DFT results

At the WC level, TaNbC2 [Pm] (remark: doubtful: it includes the strain energy of another functional's geometry) shows a total-energy difference E − E(ordered P2/m) of 1.033 meV atom⁻¹. According to HSE06 hybrid DFT, triclinic Cs2CdPbO4 [P-1, No. 2] (remark: doubtful: it includes the strain energy of another functional's geometry) has a total-energy difference E − E(ordered P2/m) of -4.739 meV atom⁻¹.